DFT results

| Formula | Symmetry | Method | Formation energy [eV/atom] |
|---|---|---|---|
| Ti6GaAs2 | P-62m | DFT-r2SCAN | -0.78 |
| Ce2PBr2 | P-3m1 | r2SCAN+rVV10 | -1.96 |
| HoCo12B6 | R-3m | DFT-r2SCAN | -0.25 |
| RbCuCl4 | P2_1/c | r2SCAN+rVV10 | -1.21 |
| YIrZn4 | F-43m | DFT-r2SCAN | -0.49 |
| FrK2Sb | Fm-3m | r2SCAN+rVV10 | -0.56 |
| Ba2MgGa2P4 | C2/m | DFT-r2SCAN | -0.89 |
| LaMgCu5 | Pnma | DFT-r2SCAN | -0.17 |
| Y4AlBi | F-43m | DFT-r2SCAN | -0.49 |
| Pd2PtSb4 | C2/m | DFT-r2SCAN | -0.39 |
| NaPb2CeTe4 | P2/m | r2SCAN+rVV10 | -1.00 |
| La2Y3In | Cmmm | DFT-r2SCAN | -0.18 |
| MgHfZr | P4/nmm | DFT-r2SCAN | 0.00 |
| BaRh2In2 | Fddd | DFT-r2SCAN | -0.52 |
| Sc3Hf3FeAs2 | P-62m | DFT-r2SCAN | -0.70 |
| ScPt6Cu | P4/mmm | DFT-r2SCAN | -0.62 |